DFT results

Ga₂O₂Se (I4/mmm); AM05 (remark: doubtful: the cell is unstable against strain in DFT); elastic constant C11 175.9 GPa; elastic constant C12 154.6 GPa; elastic constant C13 39.40 GPa; elastic constant C33 129.0 GPa; elastic constant C44 -57.87 GPa
scandium thiophosphate (I4̄); PET-OMAD-S (machine-learned potential) (remark: doubtful: it relaxed to a cell whose proportions differ from the given one's by over 8%); elastic constant C11 42.24 GPa; elastic constant C12 24.23 GPa; elastic constant C13 11.84 GPa; elastic constant C33 23.62 GPa; elastic constant C44 13.07 GPa